First-principles data

bare (111)-oriented aluminum surface, ordered monolayer of C6H6O (R-OH → RO* + ½ H2, R = phenyl), 4.15 molecules per nm², 2 per cell
functional: rev-vdW-DF2
remark: not checked against measurements; a thicker slab binds a little more weakly
per-molecule reaction energy ΔEr (from the uncoated surface and gaseous reactant, ΔEr < 0 favorable): -1.38 eV
grafting energy per unit area from the vapour onto the ungrafted surface (negative = favourable): -5.7 eV/nm²

initially clean SrO-ended tetragonal SrTiO3(001) slab in which 7.4 O nm⁻² have each been replaced by 2 Cl, 1.21 nm² cell
functional: r2SCAN+rVV10
remark: a rebuilt layer, which a real surface needn't reach
⟨q_Bader⟩ before modification, surface Ti sites taking up 1 added Cl: 2.32 e
post-modification mean Bader charge of surface Ti bound to 1 added Cl: 2.28 e
pre-modification average Ti–O back-bond distance (bonds that remain unbroken) at surface Ti sites that bind 1 added Cl: 1.958 Å
average length of the unbroken Ti–O back bonds after surface modification, for surface Ti atoms with 1 added Cl attached: 1.946 Å